First-principles data

MgSeO4 (Cmcm) by r2SCAN meta-GGA -> V/N 12 Å³ per atom
Mn3Ru3In2C2 (P-4m2) by DFT (PBE) -> DOS near E_F (about ±0.2 eV) 0.691 states/eV per atom, spin polarization P close to the Fermi level -23.03 %, largest atomic spin magnetic moment 2.394 μB
Fe2As (P4/nmm) by DFT (PBE) -> DOS near E_F (about ±0.4 eV) 0.954 states/eV per atom, largest atomic spin magnetic moment 1.905 μB [expt.: ordered moment 1.28 μB (Cu2Sb type, for Fe, M(I) site)]
ScB3N4 (Pmm2) by SevenNet-0 (machine-learned potential) (remark: doubtful: it includes the strain energy of another functional's geometry) -> E_f -0.7 eV per atom
SnSi3 (Cmcm) by DFT (PBEsol) -> calculated band-gap energy 0.2 eV
Cu2InAlO4 (P2/m) by DFT (PBE) -> CBM effective mass 0.52 m_0
Mg2ZnCdO4 (P-4m2), +2% uniaxial strain along [110] by PET-OMat-S (machine-learned potential) -> V/N 13 Å³ per atom
HfZrO4 (Pc), (100) biaxial strain, ε_∥ = +2%, ε_⊥ = 0 by DFT-LDA -> directionally averaged hole effective mass (harmonic mean) 2.886 m_0, average of the two in-plane principal stresses (tension taken as positive) 9.661 GPa